With DFT (LDA), we obtain for Mo2STe3 (P-6m2) (P3m1 order with 12% unlike pairs) (remark: doubtful: a label or description may not fit the structure that was computed) an energy relative to the P3m1 order with 22% unlike pairs of 11.11 meV/atom.